Calculated properties

1. (100) RuFe₂ surface (No. 69), 5.7 Å film: DFT-PBE specific surface energy 2.48 J/m²
2. face-centered cubic Pd, point defect Ag_Pd, 1 in 27: WC (remark: doubtful) density of states within about 0.4 eV of the Fermi energy 1.569 states/eV per atom
3. wurtzite SiGe (P63mc): DFT (r2SCAN) (remark: doubtful: it includes the strain energy of another functional's geometry) ΔHf 0.04 eV/atom
4. B2 AgCd, neutral point defect Va_Cd, 32-atom cell: DFT (r2SCAN) density of states within about 0.4 eV of the Fermi energy 0.277 states/eV per atom
5. SrHfTe₆ (No. 38), atomically thin sheet, 1 layer: LDA+SOC (remark: doubtful: it includes the strain energy of another functional's geometry) ΔHf -0.61 eV/atom
6. TaMoSe₂Te₂ (No. 156): r2SCAN+rVV10 density of states within about 0.4 eV of the Fermi energy 0.390 states/eV per atom
7. CsCdF3 (R-3m), under +3% of biaxial strain in the (111) plane (on the ordered crystal's own axes): revPBE calculated largest Eg near the Fermi energy 3.282 eV, calculated HOMO-LUMO gap 3.282 eV
8. (0001) Ni₂In₃ surface (No. 164), 15.7 Å film: DFT (LDA) mean nearest-neighbour distance 2.598 Å, slab thickness between the outermost nuclei 14.13 Å, minimum interatomic distance 2.581 Å
9. In₃GaSe₄, atomically thin sheet: PBE+D3(BJ) (remark: doubtful: it includes the strain energy of another functional's geometry) enthalpy of mixing from the two-dimensional end members InSe and GaSe of the same structure type 10.93 meV per atom
10. Al4Hf2C5 (C2/m), Mo substituting for Hf, 1 in 6: vdW-DF-cx density of states within about 0.4 eV of the Fermi energy 0.191 states/eV per atom
11. Ge₂SSe₃ (No. 5), point defect As_Se (site 1 of 2), 8.33% As: DFT (r2SCAN) cell parameter a 10.98 Å, lattice parameter b 5.885 Å, c lattice constant 5.777 Å, average distance from the dopant site to its 2 nearest neighbors 2.438 Å, change in cell volume per atom -0.902 %
12. (111) fcc Sc surface, 5.4 Å film: SCAN (remark: doubtful: it includes the strain energy of another functional's geometry) specific surface energy 1.23 J/m²